crystal; system; method; remark; result
Al(C₂H₅)Cl* ⟶ Al(C₂H₅)* + Cl* at the Al-terminated (110) facet of γ-phase TiAl; -; harmonic transition-state theory on optB88-vdW//rev-vdW-DF2; the same calculation in rev-vdW-DF2 missed its lab check on barriers; "log10(k1/s⁻¹), forward step, T = 200 °C 10.8; log10(k1/s⁻¹), forward step, T = 300 °C 11.1; log10(k1/s⁻¹), forward step, T = 400 °C 11.3; log10 of the backward rate constant in site⁻¹ s⁻¹ at 300 °C and unit coverages 12.2"
the reaction cyclo[CH2CH2CH2CH2CH2]* → cyclo[CH2CH2CH2CH2CH]* + H* on Si-terminated C54-TiSi2(111); -; harmonic transition-state theory on r2SCAN+rVV10//rev-vdW-DF2; the same calculation in rev-vdW-DF2 missed its lab check on barriers; "log10(k1/s⁻¹), forward step, T = 200 °C -2.9; log10(k1/s⁻¹), forward step, T = 300 °C -0.4; log10(k1/s⁻¹), forward step, T = 400 °C 1.4; log10 of the backward rate constant in site⁻¹ s⁻¹ at 300 °C and unit coverages 0.2; reactive sticking coefficient at 300 °C (log10) -12.8"
Al(N(CH₃)₂)3F* decomposition to Al(N(CH₃)₂)3* + F* on the Al termination of Al₃Ta(110); -; harmonic transition-state theory on optB88-vdW//rev-vdW-DF2; the same calculation in rev-vdW-DF2 missed its lab check on barriers; "log10(k1/s⁻¹), forward step, T = 200 °C 8.2; log10(k1/s⁻¹), forward step, T = 300 °C 9.2; log10(k1/s⁻¹), forward step, T = 400 °C 9.9; log10 of the backward rate constant in site⁻¹ s⁻¹ at 300 °C and unit coverages 7.5"
transfer of hfac from adsorbed SiOC(CF₃)(CHC(CF₃)(O)) to the Rh(211) surface to leave an adsorbed Si atom; hfac: hexafluoroacetylacetonate; harmonic transition-state theory on RPBE//rev-vdW-DF2; the barrier may be too low, as DFT didn't follow the whole path; "log10(k1/s⁻¹), forward step, T = 200 °C -2.8; log10(k1/s⁻¹), forward step, T = 300 °C -0.2; log10(k1/s⁻¹), forward step, T = 400 °C 1.7; log10 of the backward rate constant in site⁻¹ s⁻¹ at 300 °C and unit coverages 4.8"